## ThCr2Si2-type BaPd2As2
r²SCAN results
density: 7.80 g cm⁻³
energy above the lowest-energy combination of other phases: 25 meV per atom
E_coh per atom: 4.02 eV per atom
D(E_F): 0.43 per eV per atom